Computed values

Compound & Space group & System & Theory & Remark & Result \\
\hline
Cu & Fm-3m & substitutional Al-Cl pair (both on Cu sites), 108-site supercell, 4.46 Å apart, on lattice sites 4.37 Å apart, sharing 2 host neighbours & r2SCAN & this method missed its lab check on indium's pairs in Cu and Ag & E_bind (> 0 attractive, < 0 repulsive) -0.020 eV \\
single Cd adatom on a free-standing pristine hexagonal SiO2 bilayer & - & - & HSE06+rVV10 on r2SCAN+rVV10 geometries & the same calculation in r2SCAN+rVV10 missed its lab check & E_sheet + E_free atom − E_sheet+atom at the most stable site 0.14 eV; E_TS − E_free atom for penetration through the sheet 1.47 eV \\
Au on free-standing 1L h-BN with a V_B under +4% biaxial strain (tensile) & - & - & rev-vdW-DF2 on r2SCAN+rVV10 geometries & the same calculation in r2SCAN+rVV10 missed its lab check & E_sheet + E_free atom − E_sheet+atom at the most stable site 4.22 eV; E_TS − E_free atom for penetration through the sheet -3.69 eV; ΔE_min (ref. adatom on pristine sheet) -3.78 eV; energy difference between the penetration transition state and an adatom on the pristine sheet, positive if the transition state is higher -3.25 eV \\
one Ir atom on free-standing pristine monolayer 1H-MoSe2 & - & - & RPBE on r2SCAN+rVV10 geometries & the same calculation in r2SCAN+rVV10 missed its lab check & E_sheet + E_free atom − E_sheet+atom at the most stable site 1.99 eV; E_TS − E_free atom for penetration through the sheet -0.71 eV \\
Al & Fm-3m & pair of N atoms occupying interstitial sites, 108-site supercell, 2.84 Å apart, sharing 1 host neighbour, each N beside 4 Al & RPBE on rescaled r2SCAN geometries & not checked against measurements; takes r2SCAN's k-mesh correction, which is too large for this functional; the interaction reaches far, so further shells and periodic images may matter & E_bind (> 0 attractive, < 0 repulsive) 0.313 eV \\
one Ga atom on a free-standing pristine MoTe2 monolayer with the trigonal prismatic 1H structure & - & - & HSE06+rVV10 on r2SCAN+rVV10 geometries & the same calculation in r2SCAN+rVV10 missed its lab check & E_sheet + E_free atom − E_sheet+atom at the most stable site 1.64 eV; E_TS − E_free atom for penetration through the sheet 0.56 eV \\
one ruthenium atom on free-standing monolayer 1H-MoS2 with one molybdenum vacancy & - & - & RPBE on r2SCAN+rVV10 geometries & the same calculation in r2SCAN+rVV10 missed its lab check & E_sheet + E_free atom − E_sheet+atom at the most stable site 10.04 eV; E_TS − E_free atom for penetration through the sheet -5.07 eV; ΔE_min (ref. adatom on pristine sheet) -7.78 eV; energy difference between the penetration transition state and an adatom on the pristine sheet, positive if the transition state is higher -2.81 eV \\
isolated Nb adatom on free-standing graphene containing a Stone-Wales defect & - & - & r2SCAN+rVV10 & this method missed its lab check & E_sheet + E_free atom − E_sheet+atom at the most stable site 3.17 eV; E_TS − E_free atom for penetration through the sheet 0.48 eV; energy at the most stable site relative to bulk Nb 3.59 eV; relative energy of the pass-through transition state (zero: Nb atom in its bulk) 7.24 eV; ΔE_min (ref. adatom on pristine sheet) -1.93 eV; energy difference between the penetration transition state and an adatom on the pristine sheet, positive if the transition state is higher 1.72 eV \\
Ru & P63/mmc & substitutional-interstitial Al-C pair (Al on the Ru site), 96-site supercell, 3.33 Å apart, sharing 3 host neighbours, C beside 6 Ru & r2SCAN & not checked against measurements; the interaction reaches far, so further shells and periodic images may matter & E_bind (> 0 attractive, < 0 repulsive) 0.176 eV \\
one W atom on free-standing pristine monolayer 1H-MoS2, at 4% biaxial tension & - & - & r2SCAN+rVV10 & this method missed its lab check & E_sheet + E_free atom − E_sheet+atom at the most stable site 4.95 eV; E_TS − E_free atom for penetration through the sheet -3.06 eV; energy at the most stable site relative to bulk W 3.40 eV; relative energy of the pass-through transition state (zero: W atom in its bulk) 5.30 eV \\
single Cu atom on freestanding monolayer h-BN with one N vacancy & - & - & r2SCAN+rVV10 & this method missed its lab check & E_sheet + E_free atom − E_sheet+atom at the most stable site 2.97 eV; E_TS − E_free atom for penetration through the sheet -0.79 eV; energy at the most stable site relative to bulk Cu 1.17 eV; relative energy of the pass-through transition state (zero: Cu atom in its bulk) 3.35 eV; ΔE_min (ref. adatom on pristine sheet) -2.39 eV; energy difference between the penetration transition state and an adatom on the pristine sheet, positive if the transition state is higher -0.21 eV \\
isolated Cd atom on suspended pristine graphene & - & - & r2SCAN+rVV10 & this method missed its lab check & E_sheet + E_free atom − E_sheet+atom at the most stable site 0.18 eV; E_TS − E_free atom for penetration through the sheet 12.68 eV; energy at the most stable site relative to bulk Cd 1.15 eV; relative energy of the pass-through transition state (zero: Cd atom in its bulk) 14.01 eV \\
one Ir atom on free-standing monolayer 1H-NbS2 with two S vacancies, one in each face and as close as they can be & - & - & r2SCAN+rVV10 on rev-vdW-DF2 geometries & this method missed its lab check; noisy, as this method makes the sheet falsely magnetic & E_sheet + E_free atom − E_sheet+atom at the most stable site 7.97 eV; E_TS − E_free atom for penetration through the sheet -6.37 eV; ΔE_min (ref. adatom on pristine sheet) -2.70 eV; energy difference between the penetration transition state and an adatom on the pristine sheet, positive if the transition state is higher -1.09 eV \\
single zinc atom on free-standing graphene with a triple vacancy & - & - & r2SCAN+rVV10 & this method missed its lab check & E_sheet + E_free atom − E_sheet+atom at the most stable site 2.92 eV; energy at the most stable site relative to bulk Zn -1.23 eV; ΔE_min (ref. adatom on pristine sheet) -2.77 eV \\
one rhodium atom on free-standing monolayer 1H-MoS2 with one molybdenum vacancy & - & - & r2SCAN+rVV10 & this method missed its lab check & E_sheet + E_free atom − E_sheet+atom at the most stable site 9.26 eV; E_TS − E_free atom for penetration through the sheet -5.58 eV; energy at the most stable site relative to bulk Rh -3.47 eV; relative energy of the pass-through transition state (zero: Rh atom in its bulk) 0.21 eV; ΔE_min (ref. adatom on pristine sheet) -6.28 eV; energy difference between the penetration transition state and an adatom on the pristine sheet, positive if the transition state is higher -2.60 eV \\
Mo & Im-3m & Ti-Ti pair (Ti on Mo's site), 108-site supercell, 5.24 Å apart, on lattice sites 5.23 Å apart, sharing no host neighbours & PBEsol on rescaled r2SCAN geometries & the same calculation in r2SCAN missed its lab check on indium's pairs in Cu and Ag & E_bind (> 0 attractive, < 0 repulsive) -0.021 eV \\